[LAK with a full core hole on r²SCAN geometries] low-density a-InGaZnO4 (ρ = 5.24 g/cm³), O atom (neighbours Zn at 1.82 Å (which has 3 O), Ga at 1.88 Å (4 O), Zn at 1.90 Å (4 O); 2.99 Å from the defect) at an O vacancy (charge 0; the missing O was bonded to 2 Ga and 1 Zn; nearest metals Ga at 1.6 Å, Ga at 1.7 Å, Zn at 2.6 Å, Ga at 3.3 Å and Zn at 3.5 Å), broadened by 1 eV, energy scale aligned to the experimental peak of ZnO (remark: such values missed their lab check; a learned potential made the glass): oxygen K-edge XAS onset (0.25 Mb cross-section threshold) = 531.23 eV, absorption-weighted mean photon energy ⟨E⟩ at the O K edge from 528 to 548 eV = 538.70 eV, photon energy of the 1st of 3 absorption maxima at the oxygen K edge = 535.1 eV, O K-edge absorption peak energy (2nd of 3 peaks) = 537.0 eV, O K-edge XAS peak energy E_peak (3rd of 3) = 543.6 eV